Calculated properties

We ran DFT-r2SCAN on the complex formed by an aluminum-on-hafnium substitution and an interstitial hydrogen atom in monoclinic HfO2 (No. 14) (charge -2, C1 symmetry, local vibrational mode: the highest of 3) and found that its harmonic frequency shift on replacing the defect's hydrogen with deuterium is -394.3 1/cm and its harmonic isotopic frequency ratio ω_H/ω_D (D substituted for the H atom of the defect) is 1.389.

We ran r2SCAN+rVV10 on a substrate-free cubic CeO2 film (Fm-3m fluorite phase, (110) orientation, 3 cation layers) (zero adsorbate coverage) (remark: the same calculation in HSE06 missed its lab check; the k-mesh can miss a band edge) and found that its ionization energy from the bulk VBM averaged over both surfaces is 5.31 eV.

We ran RPBE ΔSCF on r2SCAN+rVV10 geometries on a surface Co atom (bonded to 7 Si, and to Cl of the adsorbate; 0.5 Å below the adsorbate-free surface's top heavy atom) beside reacted SiHCl3 (split into Cl2Si (on Co and Si), H (on Si) and Cl (on Co and Si)) on clean Si-Co-Si trilayer-terminated CoSi2(111) (surface concentration Γ = 0.91 nm⁻²) (remark: its lab check passed, but had no case like this; other products may be lower) and found that its Co 2p3/2 binding energy shift relative to the substrate peak is -0.30 eV.

We ran r2SCAN+rVV10 on Co substituting for Si at the coincidence interface of B20 CoSi(001) with two sheets of graphene (substituting on the most compressed Si site, one antisite atom per 0.77 nm², matched at 4:15 surface cells, rotated by 15°, graphene strained by 0.8% and -3%) (remark: not checked against measurements; an idealized interface, with no sites tried inside the graphene; the host has moments that may be an artifact; the interface was relaxed in a higher electronic state) and found that its E_seg relative to a substitutional site in bulk CoSi (negative if bound) is -0.32 eV.

We ran r2SCAN on HSE06 geometries on a magnesium-on-tin substitution in rutile SnO2 (No. 136) (charge +1, spin 3/2, about Cs symmetry, nucleus: Mg with 6 O at 1.96 to 2.22 Å, part of the defect, 2.18 Å from the atom with the most spin) (remark: a lower, rearranged state exists; the ground state is unsure; the isotropic part lacks core polarization) and found that its isotropic part of the ²⁵Mg hyperfine tensor is 1.65 MHz and its dipolar hyperfine constant b(²⁵Mg) with A∥ = a + 2b is 0.04 MHz.

When an O atom (bonded to 1 In and 2 Ga; 2.94 Å from the defect) at interstitial H (charge -1; as H on metal; nearest metals In at 1.8 Å, Ga at 2.7 Å, In at 2.9 Å, Ga at 3.3 Å and Ga at 3.7 Å) in amorphous In-Ga-Zn oxide (In:Ga:Zn = 2:2:1) is calculated with DFT-r2SCAN (remark: not checked against measurements; a learned potential made the glass; usually not the lowest form at this charge; includes a lasting rearrangement of the glass; without the cell's charged background, about 0.2 eV higher per unit of positive charge; with the core hole its sign may differ), the O 1s XPS binding energy shift (initial-state approximation) referenced to the mean of all O sites in the defect-free film is 0.34 eV and the ΔE_B(O 1s, initial state) with respect to the same site in the defect-free cell is 0.11 eV.

We ran ωB97M-V//r2SCAN+rVV10 on the etch reaction SnF4(s) + 2 pyridine(g) → SnF4(py)2(g) (py = pyridine) of bulk SnF4 (I4/mmm) (remark: only r2SCAN+rVV10 has a lab check's verdict) and found that its net reaction energy per atom removed is -0.66 eV.

When cleavage through a sheet of As on Al sites in the (111) plane of Al (Fm-3m) (3.63 As per nm² or 1 per 4 primitive cells of the plane, neutral cell, cut between atomic planes 2.30 Å apart) is calculated with DFT-r2SCAN (remark: this method missed its lab check), the segregation energy per As atom from the bulk to the relaxed fracture surface (negative for an embrittler) is -0.89 eV and the relative change in relaxed work of separation with respect to the pure crystal is -27.5 %.

We ran DFT-HSE06 on a monovacancy in cubic diamond (C) (charge +1, spin 1/2, about C2v symmetry, nucleus: C with 3 C at 1.48 to 1.50 Å, with the most spin, mean of 2 alike) and found that its ¹³C isotropic hyperfine parameter a_iso is 170 MHz, its dipolar ¹³C hyperfine coupling constant T (A∥ = a_iso + 2T) is 53.4 MHz, its spin-up minus spin-down electron count in the atom's Voronoi cell is 0.505 electrons, its integrated s spin density inside the atomic PAW sphere is 0.033 electrons and its atomic p spin population ρ_p (PAW sphere) is 0.294 electrons.

We ran HSE06 on r2SCAN geometries on a Zn atom (neighbours O at 1.94, 1.96, 1.98, 2.11 and 2.44 Å; nearest metal Zn at 2.69 Å; 4.85 Å from the defect) at an O vacancy (charge +1; the missing O was bonded to 1 Ga and 2 Zn; nearest metals Zn at 1.4 Å, Ga at 1.8 Å, Zn at 3.0 Å, Zn at 3.3 Å and Ga at 3.4 Å) in amorphous Ga-Zn oxide (Ga:Zn = 1:2) (remark: a learned potential made the glass; this form is never the stable one in HSE06) and found that its local s spin magnetization inside the PAW sphere is 0.003 electrons, its p-electron spin moment of the atom within its PAW sphere is 0.002 electrons and its d spin density integrated over the atom's PAW sphere is 0.002 electrons.

We ran PBE0-D3(BJ) on r2SCAN+rVV10 geometries on the reaction Si-N + NH3 → Si-NH2 + H-N of one molecule with one Si-N bond in amorphous SiOCN with 11% H (modelled as Si40O40N18C10H14) (at one 1.8 Å bond picked for a low transition state, with the attacked Si bonded to 1 O, 2 N and 1 C, and the leaving N to 3 Si at angles of 111° and 131° to the bond) (remark: barely checked against measurements; the glass is a bond-switching model; probably about 0.2 eV too low, to judge by coupled cluster on molecules) and found that its transition-state energy relative to the gas-phase molecule and pristine glass is 0.31 eV.

When the gas-phase dissociative electron attachment e⁻ + PHEt → PEt + H⁻ is calculated with ωB97M-V//ωB97X-D3(BJ) (remark: not checked against measurements), the thermochemical onset at 0 K is 2.50 eV.

When thermal ALD of Ru on Ru(10-15) from Ru(PhEt)(chd), then CH3OH (doses: 10 Pa for 2 s then 100 Pa for 10 s, with 5 s purges, PhEt: ethylbenzene, chd: 1,3-cyclohexadiene) is calculated with a mean-field microkinetic model on optB88-vdW//rev-vdW-DF2 (worse than guessing on published processes) (remark: this model missed its lab check; every site acts as a step edge in the model; the precursor already loosens a ligand as it lands; the model has no sink for the precursor's carbon, so any that stays limits growth; self-limited growth, with solid C favoured), the net Ru loading per cycle at T = 100 °C is 0.84 atoms/nm².

We ran r2SCAN+rVV10 on adsorbed NH2 on the distorted bare c-TaN(100) surface (not dissociated, surface concentration 0.65E14 cm-2) (remark: the thin slab distorts; the surface is metastable, as it has a lower form) and found that its surface deformation energy is 0.66 eV, its energy cost of distorting the adsorbate from its free geometry to its adsorbed geometry is 0.03 eV, its E_int between the deformed adsorbate and surface is -4.42 eV, its ΔE_c,nl on adsorption (nonlocal dispersion term) is -0.15 eV, its ΔZPE of adsorption is 0.21 eV and its highest-frequency harmonic mode of the adsorbate is 3555 1/cm.

We ran transition-state theory on rev-vdW-DF2//r2SCAN+rVV10 on the etch step (*O)2Si(OH)2 + H3PO4(g) → (*O)Si(OH)2(OPO(OH)2) + *OH (H3PO4 breaking the Si-O back bond) on geminal-silanol-terminated α-quartz SiO2(0001) (9.7 OH nm⁻²) (simulation cell of 1.44 nm²) (remark: r2SCAN+rVV10 missed its lab check on barriers) and found that its log10 of the reaction rate per free site in s⁻¹ from the gas phase at 1 Torr and 250 °C is -10.3, its log10 of the reaction rate per free site in s⁻¹ from the gas phase at 1 Torr and 600 °C is -6.5, its log10 of the rate constant in s⁻¹ for reaction from the adsorbed state at 25 °C is -20.1, its log10 of the rate constant in s⁻¹ for reaction from the adsorbed state at 250 °C is -6.6 and its log10 of the rate constant in s⁻¹ for reaction from the adsorbed state at 600 °C is 0.5.

When polar orthorhombic (Pca21) ZrO2 with Sn on 3.12% of the cation sites (stress-free, one quasi-random Zr31SnO64 cell) is calculated with r2SCAN+rVV10, the V/N_cation is 33.89 Å³ and the average polar distortion amplitude per anion, measured from the fluorite positions is 0.285 Å.

When aqueous-phase scission of the hafnium–oxygen bond in Hf(OH)3-OHf(OH)3 (a molecular model for HfO2) by NH3 (3 additional explicit water molecules, 1 M etchant, pathway in which the metal first binds the incoming group) is calculated with PBE0-D3(BJ)/SMD//B3LYP-D4 (remark: this method missed its lab check; the metal has fewer neighbors than in many solids, so may react far more easily than its film; the metal may hold too few waters; ωB97M-V's barriers on metals are below measured ones; forms with a further bridge, which can be much lower, were left out), the effective activation Gibbs energy at 25 °C (maximum rise above the lowest preceding minimum, reactants included) is 60.1 kJ/mol and the lg(k/s⁻¹) per bond from Eyring theory at 25 °C and c(etchant) = 1 mol/L is 2.3.

When AlClI3(ads) → AlClI2(ads) + I(ads) on IrAl(110) with mixed Al/Ir termination is calculated with RPBE//rev-vdW-DF2 (remark: this method puts whole depositions too far uphill; a bond is so stretched that an adsorbate may be little more than its pieces), the reaction energy E_rxn, non-interacting separate adsorbates is -0.66 eV.

We ran LAK on r2SCAN geometries on an O atom (bonded to 3 In and 1 Zn; 2.72 Å from the defect) at an O vacancy (charge +2; the missing O was bonded to 1 In and 3 Zn; nearest metals Zn at 2.2 Å, In at 2.3 Å, Zn at 2.5 Å, Zn at 2.5 Å and Zn at 3.4 Å) in a-In–Ga–Zn–O with cation ratio In:Ga:Zn = 3:1:2 (remark: such values missed their lab check; a learned potential made the glass) and found that its ¹⁷O quadrupole coupling C_Q (eQV_zz/h) is -4.09 MHz.

We ran harmonic transition-state theory on optB88-vdW//rev-vdW-DF2 on the reaction Ir(Me-amd)(CO)* → Ir(Me-amd)* + CO* on Ir(111) (Me-amd: N,N'-dimethylacetamidinate) (remark: the same calculation in rev-vdW-DF2 missed its lab check on barriers) and found that its log10 of the forward rate coefficient in s⁻¹ at 200 °C is 9.3, its log10 of the forward rate coefficient in s⁻¹ at 300 °C is 10.3, its log10 of the forward rate coefficient in s⁻¹ at 400 °C is 11.0 and its lg(k_rev/s⁻¹) at 300 °C, site-normalised, unit coverages is 8.2.

We ran rev-vdW-DF2 on CH3CHCH2* → CH3CHCH* + H* on the Si-terminated NbSi2(10-12) surface and found that its r(C···H) of the scissile bond in the transition structure is 1.82 Å, its magnitude of the TS imaginary frequency with the slab atoms held fixed is 841 1/cm, its transition-state net Bader charge of the adsorbate is -1.55 e and its zero-point vibrational energy correction to the forward reaction barrier is -0.15 eV.

When layered hexagonal (held flat) Al0.67Sc0.33N with B on 16.7% of the cation sites (clamped to the wurtzite phase's (0001) plane at -2% biaxial strain, one quasi-random Al24Sc16B8N48 cell) is calculated with HSE06 on r2SCAN+rVV10 geometries (remark: not checked against measurements), the ΔE relative to the wurtzite film is 236.3 meV per formula unit.

When gaseous MoH(CO)5⁻ (singlet, anion of: pentacarbonylhydridomolybdenum) is calculated with ωB97X-D3(BJ), the zero-point energy is 1.267 eV.

When a single gas-phase pair of neutral Ga and I atoms (lowest state identified, spin-unrestricted SCF) is calculated with scalar-relativistic r2SCAN, the spin-squared expectation value ⟨S²⟩ at 0.3 Å is 0.00, the spin-squared expectation value ⟨S²⟩ at 0.35 Å is 0.00, the spin-squared expectation value ⟨S²⟩ at 0.4 Å is 2.00, the spin-squared expectation value ⟨S²⟩ at 0.45 Å is 6.01, the spin-squared expectation value ⟨S²⟩ at 0.5 Å is 6.00 and the spin-squared expectation value ⟨S²⟩ at 0.6 Å is 1.01.